First-principles data

DFT (r2SCAN) gives ScCu2Zn [P63/mmc] a color coordinate L* of 72, a CIELAB a* (+ red, − green) of 2, a colour coordinate b* of 0.00 and a C* (CIELAB color) of 2.
DFT (r2SCAN) gives TaOs3Be8 [P3m1] a color coordinate L* of 77, a CIELAB a* (+ red, − green) of 3, a colour coordinate b* of -4 and a C* (CIELAB color) of 5.